Simulation summary

| crystal | symmetry | system | method | S at carrier concentration 1e+18 cm⁻³ and T = 600 K [μV/K] | S at carrier concentration 1e+19 cm⁻³ and T = 600 K [μV/K] | S at carrier concentration 1e+20 cm⁻³ and T = 600 K [μV/K] | S at carrier concentration 1e+21 cm⁻³ and T = 600 K [μV/K] |
|---|---|---|---|---|---|---|---|
| ScCuOSe | No. 129 | hole transport | r2SCAN with spin–orbit coupling | 713 | 515 | 320 | 139 |
| GaMgSm | No. 189 | hole transport | DFT-HSE06 | -29 | -28 | -23 | 36 |